With r2SCAN on r2SCAN+rVV10 geometries, we obtain for a Mn atom (in C5H5Mn; bonded to 5 C, and to Si of the surface) of the adsorbed product of the step Si-H* + MnCp2 → Si-Mn(C5H5)* + CpH on 2×1-reconstructed Si(100) slab with both atoms of every dimer singly H-terminated (surface coverage 0.85 nm⁻²) (remark: the product may have lower forms) an initial-state Bader charge of Mn (no core hole) of 0.96 e and a local spin moment m<sub>s</sub>(Mn) in the ground state of 4.14 μ_B.